DFT results

2×1 reconstruction of Ge(100) with one H at each end of every dimer, ordered monolayer of the alkene C13H24 (Ge-H* + R-CH=CH2 → Ge-CH2CH2R*, R = undec-10-enyl), 3.13 molecules per nm², 1 per cell by optB88-vdW on rev-vdW-DF2 geometries (remark: this kind of calculation missed its lab check; such changes were mostly too negative) => work function shift relative to the uncoated surface, from the vacuum potential step in the absence of band bending -0.53 eV